DFT (LDA) gives an Al substitutional on Ga (AlGa) (next to 2 As and 2 Bi) in Ga₄As₃Bi (space group C2) (1 in every 24 substituted) (remark: doubtful: it includes the strain energy of another functional's geometry) a substitution energy of -0.14 eV.
rev-vdW-DF2 predicts that a Re substitutional on Ti (ReTi) in NiAs-type TiSe (1 in every 18 substituted) (remark: doubtful: it includes the strain energy of another functional's geometry) has a substitution energy of 3.76 eV.
DFT-HSE06 predicts that an In substitutional on Hf (InHf) (8-fold site) in Hf₃GeO₈ (space group I-42m) (1 in every 12 substituted) (remark: doubtful: it includes the strain energy of another functional's geometry) has a substitution energy of 9.54 eV.
DFT-r2SCAN gives an O substitutional on N (O_N) in LaVN₂ (space group P3₁) (1 in every 18 substituted) a substitution energy of -2.03 eV.
DFT-PBEsol gives a Cr substitutional on Ir (CrIr) in IrN₂ (space group P2₁/c) (1 in every 16 substituted) a substitution energy of -1.00 eV.
DFT-r2SCAN gives Cd substituting for Au in CaAu2In (space group Fm-3m) (1 in 16) a substitution energy of 0.59 eV.
rVV10 gives a Ca substitutional on In (CaIn) in InSiTe₃ (space group P-31m) (1 in every 6 substituted) a substitution energy of -2.02 eV.
PET-OMat-S (machine-learned potential) gives a Lu substitutional on La (LuLa) in rhombohedral LaCuO₃ (1 in every 8 substituted) a substitution energy of 0.25 eV.
DFT-r2SCAN gives a Pt substitutional on Ir (PtIr) (next to 12 Ir) in RuIr₃ (space group P-6m2) (1 in every 27 substituted) a substitution energy of 0.22 eV.
DFT-HSE06 gives a Li substitutional on Ga (LiGa) in rock-salt GaN (space group Fm-3m) (1 in every 27 substituted) (remark: doubtful: it includes the strain energy of another functional's geometry) a substitution energy of 2.08 eV.
DFT-HSE06 predicts that a Ga substitutional on Sn (GaSn) in Ag₃SnSe₃ (space group R-3) (1 in every 4 substituted) (remark: doubtful: the cells may differ in a second way, such as a distortion that only some of them made, so their differences needn't come from the stated change) has a substitution energy of -0.29 eV.
TM gives a Ge substitutional on Si (GeSi) in ordered Cd₀.₅Zn₁.₅SiO₄ (space group Imm2) (1 in every 4 substituted) (remark: doubtful: it includes the strain energy of another functional's geometry) a substitution energy of 2.66 eV.
DFT-PBEsol predicts that a Te substitutional on S (TeS) in CuAu-ordered CuAlS₂ (1 in every 32 substituted) has a substitution energy of 1.55 eV.
DFT-PBEsol gives Fe substituting for Ni in NiF2 (space group Cmmm) (1 in 8) (remark: doubtful: it relaxed to a cell whose proportions differ from the given one's by over 8%) a substitution energy of -0.64 eV.
HSE06+D3(BJ) gives a Br substitutional on Se (BrSe) (next to 2 Hf and 1 Ti) in ordered Hf₀.₇₅Ti₀.₂₅S₁.₂₅Se₀.₇₅ (space group Cm) (1 in every 9 substituted) (remark: doubtful: it includes the strain energy of another functional's geometry) a substitution energy of -0.29 eV.
SevenNet-l3i5 (machine-learned potential) predicts that an Al substitutional on Si (AlSi) (site 1 of 6) in ordered Sn₀.₅Si₃Ge₁.₅C₂ (space group P1) (1 in every 18 substituted) (remark: doubtful: it relaxed to a cell whose proportions differ from the given one's by over 8%) has a substitution energy of -0.78 eV.
DFT-HSE06 predicts that a Sr substitutional on Nb (SrNb) (site 1 of 3) in Nb₅Si₃ (space group Fmmm) (1 in every 20 substituted) has a substitution energy of 5.78 eV.
mBEEF gives As substituting for P in Y6SbP2Se3 (space group P-1) (1 in 6) (remark: doubtful: it includes the strain energy of another functional's geometry) a substitution energy of 0.29 eV.
r2SCAN+rVV10 predicts that an Al substitutional on Sn (AlSn) in Ag₂InSnTe₄ (space group I-42m) (1 in every 4 substituted) has a substitution energy of -1.17 eV.
rVV10 gives S substituting for Se in skippenite (Bi2Se2Te) (space group R-3m) (1 in 14) a substitution energy of -0.10 eV.
WC predicts that an In substitutional on Hg (InHg) in Cu₂HgSnSTe₃ (space group Cm) (1 in every 4 substituted) (remark: doubtful: it includes the strain energy of another functional's geometry) has a substitution energy of -0.10 eV.
DFT-PBEsol predicts that a Mn substitutional on Pd (MnPd) (site 2 of 3) in Pd₃Au₂Cu₃ (space group Pmmm) (1 in every 12 substituted) has a substitution energy of 0.32 eV.
DFT-HSE06 gives a Hf substitutional on vanadium (Hf_V) in VZn₇ (space group Fm-3m) (1 in every 4 substituted) (remark: doubtful: it includes the strain energy of another functional's geometry) a substitution energy of -0.25 eV.
rMS-RPBEl predicts that a vanadium substitutional on Mn in MnPdTe (space group R3m) (1 in every 8 substituted) (remark: doubtful: it includes the strain energy of another functional's geometry) has a substitution energy of 0.80 eV.